Calculated properties

orthorhombic LaNiAl$_{2}$ (Cmmm, #65) by DFT (PBEsol) → bulk modulus K 87 GPa
fcc Pd by GFN1-xTB (tight binding) → bulk modulus K 150 GPa; vs experiment: bulk modulus 189 GPa (isothermal)
Ge2SSe (R-3m) by PET-OMat-S (machine-learned potential) → bulk modulus K 58 GPa
rhombohedral La$_{2}$PbHfO$_{6}$ (R-3, #148) by SevenNet-0 (machine-learned potential) → bulk modulus K 83 GPa
Zn2SeTe (P3m1) by RPBE → bulk modulus K 43 GPa
Mg2CdSnO4 (Pm) by rev-vdW-DF2 → bulk modulus K 100 GPa
rhombohedral Ta$_{3}$NbC$_{4}$ (R-3m, #166) by PET-MAD-S 1.6 (machine-learned potential) → bulk modulus K 244 GPa
cubic TiN (Fm-3m, #225), on the lattice of InN by PET-OMAD-S (machine-learned potential) → bulk modulus K 58 GPa; vs experiment: unstrained TiN (rock-salt, Fm-3m): bulk modulus 318 GPa